Ge₄SnC₃ in P3m1 / DFT-PBE / near-Fermi-level density of states (DOS, window half-width ≈ 0.2 eV) 0.223 states/eV per atom
CoNi₃Ge₂Si₂ in Pm, +4.5% shear, axes [001] and [010] / DFT-PBEsol / near-Fermi-level density of states (DOS, window half-width ≈ 0.2 eV) 0.293 states/eV per atom / elastic strain energy 8.442 meV atom⁻¹ / τ_shear 4.837 GPa
VTaCSi in R3m / revTPSS / near-Fermi-level density of states (DOS, window half-width ≈ 0.2 eV) 0.885 states/eV per atom / Fermi velocity averaged over the Fermi surface 3.499 10⁵ m/s
HfVTe₄, sheet / DFT-PBE (remark: doubtful: the average over energy may be far from the value at the Fermi level itself, and can even change the other way) / near-Fermi-level density of states (DOS, window half-width ≈ 0.2 eV) 0.503 states/eV per atom
MoCu in P4/nmm, in the TiCu lattice / SCAN / near-Fermi-level density of states (DOS, window half-width ≈ 0.2 eV) 0.571 states/eV per atom / Fermi velocity averaged over the Fermi surface 4.133 10⁵ m/s
Hf₂Zr₂N₃ in R3m / AM05 / near-Fermi-level density of states (DOS, window half-width ≈ 0.2 eV) 0.641 states/eV per atom
GeSi4C5 in R3m / r2SCAN+rVV10 / near-Fermi-level density of states (DOS, window half-width ≈ 0.2 eV) 0.157 states/eV per atom
VSnS₂Se₂, sheet, in the TaSnS₂Se₂ lattice / DFT-PBE / near-Fermi-level density of states (DOS, window half-width ≈ 0.2 eV) 0.576 states/eV per atom / spin polarisation near the Fermi level 64.56 % / maximum atom-resolved spin moment 0.874 μB
Se in Pmma, +2.4% biaxial strain in the (100) plane / r2SCAN+D4 / near-Fermi-level density of states (DOS, window half-width ≈ 0.2 eV) 0.476 states/eV per atom
CoAl₂ in Cmmm, pressure: 5 GPa / DFT (r2SCAN) / near-Fermi-level density of states (DOS, window half-width ≈ 0.2 eV) 0.376 states/eV per atom
CrMnP₂ in P3̄m1, in the CrMnAs₂ lattice / DFT (r2SCAN) / near-Fermi-level density of states (DOS, window half-width ≈ 0.2 eV) 0.424 states/eV per atom / Fermi velocity averaged over the Fermi surface 4.923 10⁵ m/s / spin polarisation near the Fermi level 25.78 % / maximum atom-resolved spin moment 3.668 μB
GeSi2C2Sn in P3m1 / PW91 / near-Fermi-level density of states (DOS, window half-width ≈ 0.2 eV) 0.127 states/eV per atom